Calculated properties

At the RPBE on rescaled r²SCAN geometries level, a free-standing 1.35 nm diameter [2-1-10] nanowire of hexagonal Al$_3$Ir in P6$_3$/mmc, hexagonal (longitudinal transport at 300 K, one 40-atom Al$_{30}$Ir$_{10}$ unit per period) (remark: not checked against measurements) shows a ballistic conductance of 8.62 G₀, a ballistic conductance per cross-sectional area of 0.456 ×10¹⁵ S/m², a ratio to the bulk's ballistic conductance per area of 1.76 and a ratio to the bulk's conductivity (at the same constant relaxation time) of 1.48.